| Formula | Symmetry | Functional | Remark | Heat of formation [eV per atom] |
|---|---|---|---|---|
| In2Al2AsSb3 | P3m1 | LAK | - | -0.3 |
| rhombohedral LiSnAs | R-3m | r2SCAN | - | -0.4 |
| monoclinic HfZr₂S₆ | C2/m | MS2 | doubtful: it includes the strain energy of another functional's geometry | -1.7 |
| orthorhombic CdAsP | I2₁2₁2₁ | HSE06 | - | -0.1 |